Calculated properties

L10 ZnPt; WC; density of states within about 0.2 eV of the Fermi level: 0.223 states/eV per atom; mean Fermi velocity: 11.06 10⁵ m/s
RePdTe4 (P-3m1, #164), at a pressure of 6 GPa; r²SCAN; density of states within about 0.2 eV of the Fermi level: 0.832 states/eV per atom
TiNbSr2O6 (P4/mmm, #123); GGA-PBEsol; density of states within about 0.2 eV of the Fermi level: 0.189 states/eV per atom; shear modulus (Hill average): 104.1 GPa; Young's modulus (Hill average): 263.4 GPa; elastic constant C11: 372.4 GPa; elastic constant C12: 96.27 GPa; elastic constant C13: 94.80 GPa
CoPtSi (F-43m, #216); GGA-PBEsol; density of states within about 0.2 eV of the Fermi level: 0.495 states/eV per atom; mean Fermi velocity: 5.806 10⁵ m/s
Cr2WTaP4 (Amm2, #38), +4.5% [100]/[010] shear strain; r²SCAN; density of states within about 0.2 eV of the Fermi level: 0.388 states/eV per atom; energy relative to the unstrained cell: 16.12 meV/atom; shear stress: 8.339 GPa
Co2Fe (P-3m1, #164); r²SCAN; density of states within about 0.2 eV of the Fermi level: 0.669 states/eV per atom; mean Fermi velocity: 4.297 10⁵ m/s; spin polarisation near the Fermi level: -61.72 %; largest spin moment on one atom: 2.712 μB
Mg3Pd3As4 (P-43m), on the lattice of Mg3Cu3As4; GGA-PBE; density of states within about 0.2 eV of the Fermi level: 0.545 states/eV per atom
SnAgAu2 (Amm2, #38); PW91; density of states within about 0.2 eV of the Fermi level: 0.288 states/eV per atom